B incorporated on the Si sublattice in β-Si3N4 (defect charge -1, conc. 1E20 cm-3, w/o free-carrier scattering, directional avg.) was studied in PBEsol (partly with r²SCAN force constants) + T-matrix and Boltzmann transport (remark: the same calculation in r2SCAN missed its lab check on dopants that give free carriers; the defect's scattering is probably a little low; this method makes the pure crystal's conductivity far too high), where its thermal resistivity increment ΔW (300 K) equals 1.2 m K/kW.